otherwise H-terminated Si(001)-(2×1) with rebonded SB steps, reaction SiH4(g) → SiH3* + H* (dissociative adsorption) at the two atoms of the upper terrace's last dimer (bare Si and bare Si), surface cell area 4.73 nm² by transition-state theory on HSE06-D3(BJ)//r²SCAN+rVV10 (remark: r2SCAN+rVV10 missed its lab check on barriers) => log10 of the reaction rate per free site in s⁻¹ from the gas at 1 Torr and 400 °C 3.2, log10 of the reaction rate per free site in s⁻¹ from the gas at 1 Torr and 600 °C 3.1, log10 of the reaction rate per free site in s⁻¹ from the gas at 1 Torr and 800 °C 3.1, log10 of the reaction rate per free site in s⁻¹ from the gas at 1 Torr and 1000 °C 3.2, log10 of the rate constant in s⁻¹ from the adsorbed state at 400 °C 9.2, log10 of the rate constant in s⁻¹ from the adsorbed state at 600 °C 9.6
α-cristobalite SiO2(101) with 4.9 Q3 silanols (single Si-OH) per nm², reaction O-SiMe3* + H2O → O-H* + SiMe3(OH) (inhibitor's displacement; following O-H* + SiMe3(NMe2) → O-SiMe3* + HNMe2; the grafted Si is bonded to one O of the surface), surface cell area 1.63 nm² by transition-state theory on r²SCAN+rVV10 (remark: not checked against measurements) => log10 of the reaction rate per free site in s⁻¹ from the gas at 1 Torr and 100 °C -12.8, log10 of the reaction rate per free site in s⁻¹ from the gas at 1 Torr and 200 °C -9.9, log10 of the reaction rate per free site in s⁻¹ from the gas at 1 Torr and 300 °C -7.9, log10 of the reaction rate per free site in s⁻¹ from the gas at 1 Torr and 400 °C -6.6, log10 of the rate constant in s⁻¹ from the adsorbed state at 100 °C -10.3, log10 of the rate constant in s⁻¹ from the adsorbed state at 200 °C -5.6